First-principles data

PBEsol on r2SCAN+rVV10 geometries run on a free-standing (100) film of 3 cation layers cut from tetragonal (P42/nmc) Hf0.5Zr0.5O2, indexed on a 3.6 × 3.6 × 5.2 Å cell, Hf and Zr in alternate planes, bare (remark: not checked against measurements) finished: parent-crystal ΔE vs. bulk monoclinic (P21/c) = 106.7 meV per cation
one-shot HSE06 on r2SCAN+rVV10 orbitals and geometries run on slab model of the cubic ZrO2 (111) surface (Fm-3m, free-standing, 8 cation layers), unpassivated, symmetry enforced (remark: not checked against measurements) finished: parent-crystal ΔE vs. bulk monoclinic (P21/c) = 174.4 meV per cation
r2SCAN on r2SCAN+rVV10 geometries run on unsupported (111) nanosheet comprising 8 cationic layers of orthorhombic Pca21-HfO2, polar axis along c, 4 O per surface replaced by 2 F each, per 45 Å² cell (remark: not checked against measurements) finished: parent-crystal ΔE vs. bulk monoclinic (P21/c) = 61.7 meV per cation, E_vac(P+ face) − E_vac(P− face) = -2.36 eV